Simulation summary

formula & symmetry & system & theory & remark & Mg 2p XPS chemical shift relative to the defect-free host [eV] \\
\hline
MgO & Fm-3m & Ga on Mg's site next to a vacancy of O, charge -1, atom: Mg with 5 O at 2.10 to 2.14 Å, 2.1 Å from the defect & PBEsol ΔSCF on r2SCAN geometries & such values missed their lab check, which had only other elements; the frozen core may make Mg's shifts 10 to 20% too large; less sure, as charge may have moved towards the hole & -1.07 \\